First-principles data

Q: What does r2SCAN+rVV10 give for hexagonal MoReSe4 [P-6m2]?
A: The density of states within about 0.2 eV of the Fermi level is 0.594 states/eV per atom.

Task: estimate the DFT-PBEsol result for CuPt-ordered In2AsSb (+1.5% biaxial strain in the (10-10) plane) (remark: doubtful).
Answer: density of states within about 0.2 eV of the Fermi level 0.039 states/eV per atom

Task: estimate the DFT-PBE result for rock salt niobium carbide [Fm-3m].
Answer: density of states within about 0.2 eV of the Fermi level 0.373 states/eV per atom and mean Fermi velocity 7.989 10⁵ m/s

Task: estimate the DFT-PBEsol result for orthorhombic FeCoPtNi [Pmmm] (-1% uniaxial strain along [010]) (remark: doubtful: the k-mesh, or the interpolation on it, may be too coarse).
Answer: density of states within about 0.2 eV of the Fermi level 0.732 states/eV per atom, mean Fermi velocity 3.646 10⁵ m/s and spin polarisation near the Fermi level -38.94 %